PET-MAD-S 1.6 (machine-learned potential) predicts that HfAsP (space group P4/nmm) has a bulk modulus B_0 of 108 GPa.
SevenNet-0 (machine-learned potential) gives Sc3Au2Cu (space group P4/mmm, No. 123) a bulk modulus B_0 of 97 GPa.
GGA-PBEsol predicts that LaLuCu2O2Se2 (space group P4mm, No. 99) has a bulk modulus B_0 of 90 GPa.
HSE12 predicts that TaMo2SiC4 (space group P3m1, No. 156) has a bulk modulus B_0 of 237 GPa.